Computed values

BeZnTe2, (010) film, about 8 Å thick ({11-20} on the underlying hexagonal axes), with Se for the outermost Te by HISS -> theoretical direct gap Eg,dir 3.674 eV
In₃Sn₄ (I4/mmm), Ga substituting for In (next to 8 In and 4 Sn), 1-in-15 replacement by AM05 -> average DOS within approximately ±0.4 eV of the Fermi level 0.489 states/eV per atom
ordered In₀.₇₅Al₀.₂₅Sb (C2), neutral missing Sb atom (next to 1 Al and 3 In), 48-atom supercell by r2SCAN -> theoretical widest band gap in the vicinity of the Fermi level 0.288 eV, theoretical energy gap between occupied and unoccupied states 0.000 eV
K₂SCl₆ (Fm3̄m) by MS0 -> electron band mass 0.54 m0